Simulation summary

hybrid DFT (HSE06) predicts that the (100) face of Li2MnTeO6 (C2, monoclinic) (7.1 Å film) has an ionization potential of 8.04 eV.
hybrid DFT (HSE06) predicts that the (001) face of Na3LiWO5 (P-1, triclinic) (14.1 Å film) has an ionization potential of 5.73 eV.
DFT (PBEsol) gives the (010) face of ordered Sc0.5In0.5N (Pmc21, orthorhombic) (6.1 Å film) an ionization potential of 5.32 eV.
HISS+SOC gives the (11-20) face of Pb3CdS2Se2 (R-3m, rhombohedral) (10.4 Å film) an ionization potential of 5.28 eV.
DFT (r2SCAN) gives the (001) face of Y2SnTe4 (C2/m, monoclinic) (20.3 Å film) an ionization potential of 5.18 eV.
hybrid DFT (HSE06) predicts that the (11-20) face of KBiSeTe (R3m, rhombohedral) (4.4 Å film) has an ionization potential of 4.89 eV.
optB88-vdW gives the (11-20) surface of HgZn3Se4 (P3m1) (4.1 Å film) an ionization potential of 6.15 eV.
rVV10 gives a sheet of Hf2Pt2S3Se5 (Cm) (1 layer) (remark: doubtful) an ionization potential of 5.64 eV.
SCAN predicts that the (100) face of Fr2AsOF5 (I4mm, tetragonal) (9.5 Å film) has an ionization potential of 6.03 eV.
DFT (PBEsol) predicts that the (010) face of ZnWO4 (P21/c, monoclinic) (11.7 Å film) has an ionization potential of 7.44 eV.
HISS gives the (100) face of ordered In0.8Ga0.2As (I-4m2, tetragonal) (8.5 Å film) an ionization potential of 5.52 eV.
DFT (r2SCAN) gives the (010) face of AuGaTe3 (P-1, triclinic) (19.2 Å film) an ionization potential of 4.73 eV.
DFT (PBEsol) predicts that the (010) face of In2S3 (Fddd, orthorhombic) (10.7 Å film) has an ionization potential of 6.00 eV.
DFT (r2SCAN) gives the (001) face of KHfO3 (C2/c, monoclinic) (8.3 Å film) an ionization potential of 5.50 eV.
DFT (r2SCAN) gives the (100) face of Ga5N2P2As (Imm2, orthorhombic) (7.3 Å film) an ionization potential of 4.81 eV.
SOGGA gives the (010) face of CuGeNO (Pmc21, orthorhombic) (13.5 Å film) an ionization potential of 5.38 eV.
mTASK gives the (001) face of rock-salt SrPo (10.1 Å film) an ionization potential of 4.37 eV.
HISS gives the (11-20) surface of SrHOI (P63mc) (10.5 Å film) an ionization potential of 6.73 eV.
HISS+SOC predicts that the (0001) face of hexagonal K3Bi (P63/mmc, hexagonal) (10.9 Å film) has an ionization potential of 2.26 eV.
hybrid DFT (HSE06) gives the (110) surface of GaAl4N5 (I4/m) (18.3 Å film) an ionization potential of 5.76 eV.
DFT (r2SCAN) gives the (110) surface of Cd2ZnSSe2 (Cmc21) (12.4 Å film) an ionization potential of 5.75 eV.
SOGGA predicts that the (100) face of BeAg2SnTe4 (I-42m, tetragonal) (12.1 Å film) has an ionization potential of 4.87 eV.
r2SCAN+rVV10 gives the (100) face of famatinite-type In0.25Ga0.75N (6.9 Å film) an ionization potential of 5.08 eV.
HISS gives a sheet of YBr3 (R-3) (1 layer) an ionization potential of 8.88 eV.
r2SCAN+D3(BJ) predicts that a sheet of Sc2CF2 (P-3m1) (2 layers) has an ionization potential of 4.99 eV.
DFT (r2SCAN) predicts that the neutral Sn vacancy in a sheet of Sn2HfF8 (33-atom cell) has an ionization potential of 7.45 eV.
DFT (PBEsol) gives the (010) surface of Sc2Te3 (Immm) (17.3 Å film) an ionization potential of 4.86 eV.
DFT (LDA) gives the (010) surface of Mg3ZnO4 (Cm) (6.6 Å film) an ionization potential of 5.81 eV.
HISS+SOC predicts that Pt at the Ni position in a sheet of NiS2 (1 in 8) has an ionization potential of 6.79 eV.
DFT (LDA) predicts that the (10-10) face of NiAs-type BaO (P63/mmc, hexagonal) (16.2 Å film) has an ionization potential of 2.20 eV. When BaO (Fm-3m) is measured, the ionisation energy is 5 eV (photoemission threshold).
DFT (PBEsol) gives the (010) face of Fe2Nb2O7 (C2/m, monoclinic) (8.1 Å film) an ionization potential of 5.16 eV.
mTASK predicts that a nanosheet of ZrSn2S6 (P-31m, trigonal) (3 layers) has an ionization potential of 7.25 eV.